At the PET-OMAD-S (machine-learned potential) level, ordered In₀.₈Al₀.₂As (space group I4̄m2) shows an elastic modulus C44 of 34.74 GPa, a Poisson's ratio from the Hill-averaged bulk and shear moduli of 0.296, a Vickers hardness HV from an empirical formula of 3.915 GPa, a polycrystalline longitudinal sound velocity of 4.120 km s⁻¹, a vt (polycrystal) of 2.217 km s⁻¹ and an elastic Debye temperature θD of 245.3 K.

According to PET-OMAD-S (machine-learned potential), Au₂RhTa (space group P4/mmm) (remark: doubtful: it relaxed to a cell whose proportions differ from the given one's by over 8%) has an elastic modulus C44 of 64.26 GPa, a Poisson's ratio from the Hill-averaged bulk and shear moduli of 0.432, a polycrystalline longitudinal sound velocity of 3.847 km s⁻¹, a vt (polycrystal) of 1.327 km s⁻¹ and an elastic Debye temperature θD of 178.3 K.

At the MACE-MPA-0 (machine-learned potential) level, Zn₅Cd₃S₆Se₂ (space group P3m1) shows an elastic modulus C44 of 14.80 GPa, a Poisson's ratio from the Hill-averaged bulk and shear moduli of 0.338, a polycrystalline longitudinal sound velocity of 4.281 km s⁻¹, a vt (polycrystal) of 2.119 km s⁻¹ and an elastic Debye temperature θD of 248.1 K.

At the PET-OMat-S (machine-learned potential) level, HfZr2VN4 (space group P3m1) shows an elastic modulus C44 of 76.78 GPa, a Poisson's ratio from the Hill-averaged bulk and shear moduli of 0.295, a polycrystalline longitudinal sound velocity of 6.779 km s⁻¹, a vt (polycrystal) of 3.656 km s⁻¹ and an elastic Debye temperature θD of 543.8 K.

At the PET-OMat-S (machine-learned potential) level, Au₂TiCaGe (space group I4̄m2) shows an elastic modulus C44 of 32.17 GPa, a Poisson's ratio from the Hill-averaged bulk and shear moduli of 0.344, a polycrystalline longitudinal sound velocity of 3.770 km s⁻¹, a vt (polycrystal) of 1.838 km s⁻¹ and an elastic Debye temperature θD of 224.5 K.

According to PET-OMat-S (machine-learned potential), GaVO4 (space group I-4) has an elastic modulus C44 of 17.93 GPa and a Poisson's ratio from the Hill-averaged bulk and shear moduli of 0.081.

According to MACE-MPA-0 (machine-learned potential), PdAuNiSn2 (space group P3m1) has an elastic modulus C44 of 14.92 GPa, a Poisson's ratio from the Hill-averaged bulk and shear moduli of 0.417, a polycrystalline longitudinal sound velocity of 3.430 km s⁻¹, a vt (polycrystal) of 1.292 km s⁻¹ and an elastic Debye temperature θD of 164.0 K.

According to rigid-ion Morse (force field), Sc2ZnO4 (space group R3m) has an elastic modulus C44 of 70.51 GPa, a Poisson's ratio from the Hill-averaged bulk and shear moduli of 0.351, a polycrystalline longitudinal sound velocity of 7.577 km s⁻¹, a vt (polycrystal) of 3.626 km s⁻¹ and an elastic Debye temperature θD of 524.5 K.

According to PET-OMAD-S (machine-learned potential), yttrium tantalate (space group I4₁/amd) has an elastic modulus C44 of 28.68 GPa, a Γ-point frequency of the computational cell's topmost phonon branch of 914.6 1/cm, a Poisson's ratio from the Hill-averaged bulk and shear moduli of 0.360, a polycrystalline longitudinal sound velocity of 5.447 km s⁻¹, a vt (polycrystal) of 2.550 km s⁻¹ and an elastic Debye temperature θD of 350.9 K.

According to DFT-PBEsol, CdSn4Se5 (space group I4/m) has an elastic modulus C44 of 14.65 GPa, a Poisson's ratio from the Hill-averaged bulk and shear moduli of 0.304, a polycrystalline longitudinal sound velocity of 3.734 km s⁻¹, a vt (polycrystal) of 1.982 km s⁻¹ and an elastic Debye temperature θD of 223.6 K.

At the PET-OMAD-S (machine-learned potential) level, B₅N₂PAs₂ (space group R3m) shows an elastic modulus C44 of 122.7 GPa, a Poisson's ratio from the Hill-averaged bulk and shear moduli of 0.295, a Vickers hardness HV from an empirical formula of 13.13 GPa, a polycrystalline longitudinal sound velocity of 8.293 km s⁻¹, a vt (polycrystal) of 4.469 km s⁻¹ and an elastic Debye temperature θD of 688.8 K.

According to DFT-PBEsol, RhYLiP (space group F4̄3m) has an elastic modulus C44 of 31.58 GPa, a Poisson's ratio from the Hill-averaged bulk and shear moduli of 0.378, a polycrystalline longitudinal sound velocity of 5.067 km s⁻¹, a vt (polycrystal) of 2.241 km s⁻¹ and an elastic Debye temperature θD of 304.6 K.

According to EAM (force field), W₆Ti (space group R3̄m) has an elastic modulus C44 of 128.5 GPa, a Poisson's ratio from the Hill-averaged bulk and shear moduli of 0.278, a polycrystalline longitudinal sound velocity of 5.108 km s⁻¹, a vt (polycrystal) of 2.832 km s⁻¹ and an elastic Debye temperature θD of 371.8 K.

At the DFT-PBEsol level, Tl₄CdP₄S (space group R3m) shows an elastic modulus C44 of 20.47 GPa, a Poisson's ratio from the Hill-averaged bulk and shear moduli of 0.310, a polycrystalline longitudinal sound velocity of 3.597 km s⁻¹, a vt (polycrystal) of 1.888 km s⁻¹ and an elastic Debye temperature θD of 210.2 K.

At the PET-OMat-S (machine-learned potential) level, YTeH (space group P6₃/mmc) shows an elastic modulus C44 of 56.03 GPa, a Poisson's ratio from the Hill-averaged bulk and shear moduli of 0.145, a polycrystalline longitudinal sound velocity of 4.454 km s⁻¹, a vt (polycrystal) of 2.870 km s⁻¹ and an elastic Debye temperature θD of 346.4 K.

According to PET-OMat-S (machine-learned potential), ordered In₀.₂Ga₀.₈P (space group R3m) has an elastic modulus C44 of 39.04 GPa, a Poisson's ratio from the Hill-averaged bulk and shear moduli of 0.246, a Vickers hardness HV from an empirical formula of 6.577 GPa, a polycrystalline longitudinal sound velocity of 5.585 km s⁻¹, a vt (polycrystal) of 3.240 km s⁻¹ and an elastic Debye temperature θD of 382.3 K.

According to SevenNet-0 (machine-learned potential), Fe4Ir (space group I4/m) has an elastic modulus C44 of 110.0 GPa, a Poisson's ratio from the Hill-averaged bulk and shear moduli of 0.368, a polycrystalline longitudinal sound velocity of 4.468 km s⁻¹, a vt (polycrystal) of 2.042 km s⁻¹ and an elastic Debye temperature θD of 300.1 K.

At the DFT-PBEsol level, La₄Ba₃O₉ (space group R3) shows an elastic modulus C44 of 23.87 GPa, a Γ-point frequency of the computational cell's topmost phonon branch of 589.7 1/cm, a Poisson's ratio from the Hill-averaged bulk and shear moduli of 0.354, a polycrystalline longitudinal sound velocity of 4.786 km s⁻¹, a vt (polycrystal) of 2.277 km s⁻¹ and an elastic Debye temperature θD of 284.5 K.

According to PET-OMAD-S (machine-learned potential), NiIrSi₄ (space group R3̄m) has an elastic modulus C44 of 46.46 GPa, a Poisson's ratio from the Hill-averaged bulk and shear moduli of 0.380, a polycrystalline longitudinal sound velocity of 5.606 km s⁻¹, a vt (polycrystal) of 2.467 km s⁻¹ and an elastic Debye temperature θD of 342.5 K.

According to MACE-MPA-0 (machine-learned potential), SrLaAu2Ga2 (space group P-3m1) has an elastic modulus C44 of 25.05 GPa, a Poisson's ratio from the Hill-averaged bulk and shear moduli of 0.279, a polycrystalline longitudinal sound velocity of 3.128 km s⁻¹, a vt (polycrystal) of 1.731 km s⁻¹ and an elastic Debye temperature θD of 196.6 K.

According to SevenNet-l3i5 (machine-learned potential), Zn₂HgMgTe₄ (space group P4̄m2) has an elastic modulus C44 of 22.29 GPa, a Poisson's ratio from the Hill-averaged bulk and shear moduli of 0.324, a polycrystalline longitudinal sound velocity of 3.284 km s⁻¹, a vt (polycrystal) of 1.677 km s⁻¹ and an elastic Debye temperature θD of 175.1 K.

At the rigid-ion Morse (force field) level, TiSrLi₂O₄ (space group I4̄2m) shows an elastic modulus C44 of 28.37 GPa, a Poisson's ratio from the Hill-averaged bulk and shear moduli of 0.310, a polycrystalline longitudinal sound velocity of 6.014 km s⁻¹, a vt (polycrystal) of 3.156 km s⁻¹ and an elastic Debye temperature θD of 455.1 K.

According to PET-OMat-S (machine-learned potential), TiCr2CN2 (space group P3m1) has an elastic modulus C44 of 200.3 GPa, a Poisson's ratio from the Hill-averaged bulk and shear moduli of 0.229, a polycrystalline longitudinal sound velocity of 10.04 km s⁻¹, a vt (polycrystal) of 5.949 km s⁻¹ and an elastic Debye temperature θD of 956.6 K.

At the MACE-MPA-0 (machine-learned potential) level, Nb₂SrSi₂C (space group P4/mmm) shows an elastic modulus C44 of 45.34 GPa, a Poisson's ratio from the Hill-averaged bulk and shear moduli of 0.293, a polycrystalline longitudinal sound velocity of 6.069 km s⁻¹, a vt (polycrystal) of 3.282 km s⁻¹ and an elastic Debye temperature θD of 417.5 K.